{"compound": "Na2AuZn", "space_group": "C2/m", "method": "r²SCAN", "magnetic moment per atom [μB per atom]": 0.0}